{"compound": "single Mg adatom on the Si(111)–CH₃ surface at full termination, one CH₃ per top Si site", "system": "unreacted with the surface", "method": "DFT-PBEsol", "remark": "the same calculation in r2SCAN+rVV10 missed its lab check", "binding energy against the free atom (positive if bound) [eV]": 0.05}